Simulation summary

Crystal & Space group & System & Functional & Remark & Result \\
\hline
LaIrGa5 & P4/mmm & - & GAM & - & wavenumber of the lowest-lying optical phonon at the Brillouin zone centre (negative if imaginary) 87.87 cm-1 \\
NaGaO2 & I-42d & -1% biaxial strain parallel to (100) & r2SCAN & - & wavenumber of the lowest-lying optical phonon at the Brillouin zone centre (negative if imaginary) 147.6 cm-1; average ε_∞ 2.952; direction-averaged n(0) 1.718 \\
SrZn5 & P6/mmm & - & HSE06 & - & wavenumber of the lowest-lying optical phonon at the Brillouin zone centre (negative if imaginary) 86.55 cm-1 \\
β-cristobalite SiO2 & I-42d & - & non-SCC DFTB (tight binding) & - & wavenumber of the lowest-lying optical phonon at the Brillouin zone centre (negative if imaginary) 135.0 cm-1 \\
BaMgSiSn2 & I-4m2 & in the BaMgGaSn2 lattice & PBEsol & - & wavenumber of the lowest-lying optical phonon at the Brillouin zone centre (negative if imaginary) 44.67 cm-1 \\
CaCdZn3Se5 & Imm2 & - & MACE-MPA-0 (machine-learned potential) & - & wavenumber of the lowest-lying optical phonon at the Brillouin zone centre (negative if imaginary) 23.09 cm-1 \\
Sr3Al2SnGe & Imm2 & - & SevenNet-l3i5 (machine-learned potential) & - & wavenumber of the lowest-lying optical phonon at the Brillouin zone centre (negative if imaginary) 45.40 cm-1 \\
Hf2Ti2P & P-3m1 & - & HSE06 & - & wavenumber of the lowest-lying optical phonon at the Brillouin zone centre (negative if imaginary) 87.17 cm-1 \\
WVN & P3m1 & - & PBEsol & - & wavenumber of the lowest-lying optical phonon at the Brillouin zone centre (negative if imaginary) 144.8 cm-1; phonon resistivity ρ_ph perpendicular to c at T = 300 K 23.64 μΩ·cm; phonon-limited resistivity along the c axis at 300 K 18.26 μΩ·cm; EPC constant λ 0.941; electron MFP at 300 K 2.784 nm \\
MgYAlPb2 & P3m1 & - & HSE03 & - & wavenumber of the lowest-lying optical phonon at the Brillouin zone centre (negative if imaginary) 57.44 cm-1 \\
ReB3 & R-3m & - & SevenNet-0 (machine-learned potential) & doubtful: it relaxed to a cell whose proportions differ from the given one's by over 8% & wavenumber of the lowest-lying optical phonon at the Brillouin zone centre (negative if imaginary) 149.9 cm-1 \\
1T-TiS2 & P-3m1 & -1% uniaxial strain along [11-20] & GFN1-xTB (tight binding) & doubtful: it relaxed to a cell whose proportions differ from the given one's by over 8% & wavenumber of the lowest-lying optical phonon at the Brillouin zone centre (negative if imaginary) 227.5 cm-1 \\
Rb2NaInI4 & P2/m & +1.5% biaxial strain parallel to (100), zero out-of-plane strain & PBEsol & - & wavenumber of the lowest-lying optical phonon at the Brillouin zone centre (negative if imaginary) 23.07 cm-1; average ε_∞ 3.689; direction-averaged n(0) 1.921 \\
Sr2PtSe & R-3m & - & PET-MAD-S 1.6+D3(BJ) (machine-learned potential) & - & wavenumber of the lowest-lying optical phonon at the Brillouin zone centre (negative if imaginary) 80.54 cm-1 \\
ZrSn3S6Se2 & R-3m & - & PET-MAD-S 1.6 (machine-learned potential) & - & wavenumber of the lowest-lying optical phonon at the Brillouin zone centre (negative if imaginary) 53.77 cm-1; mean phonon thermal conductivity κ_ph at a temperature of 300 K 4.450 W/(m·K); lattice contribution to the thermal conductivity normal to the c axis at 300 K 3.843 W/(m·K); lattice thermal conductivity κ_L along c at 300 K 5.663 W/(m·K); average κ_L at 300 K (isotopically pure) 4.506 W/(m·K) \\
ordered NaZnGe0.5Sn0.5 & P-6m2 & - & PET-OMat-S (machine-learned potential) & - & wavenumber of the lowest-lying optical phonon at the Brillouin zone centre (negative if imaginary) -41.73 cm-1 \\
Cu2Si & Fm-3m & in the Cu2Ge lattice & HSE06 & - & wavenumber of the lowest-lying optical phonon at the Brillouin zone centre (negative if imaginary) 125.5 cm-1 \\
SnClBr3 & Cc & - & rVV10 & - & wavenumber of the lowest-lying optical phonon at the Brillouin zone centre (negative if imaginary) 35.57 cm-1 \\
pyrite-type PbO2 & Pa-3 & - & PET-MAD-S 1.6+D3(BJ) (machine-learned potential) & - & wavenumber of the lowest-lying optical phonon at the Brillouin zone centre (negative if imaginary) 40.25 cm-1 \\
ScHfAl4 & F-43m & - & PBEsol & - & wavenumber of the lowest-lying optical phonon at the Brillouin zone centre (negative if imaginary) 145.3 cm-1 \\
CSe2 & Cmce & at 6 GPa & rVV10 & doubtful: two programs disagree under rVV10 & wavenumber of the lowest-lying optical phonon at the Brillouin zone centre (negative if imaginary) 60.84 cm-1 \\
In4NAs2Sb & I-42m & at 0.5 GPa & PBEsol & - & wavenumber of the lowest-lying optical phonon at the Brillouin zone centre (negative if imaginary) 46.99 cm-1 \\
HfNb3Zn4 & I4/mmm & - & vdW-DF-cx & - & wavenumber of the lowest-lying optical phonon at the Brillouin zone centre (negative if imaginary) 70.72 cm-1 \\
chalcostibite CuSbS2 & - & -2.4% biaxial strain parallel to (001), zero out-of-plane strain & r2SCAN & - & wavenumber of the lowest-lying optical phonon at the Brillouin zone centre (negative if imaginary) 32.16 cm-1 \\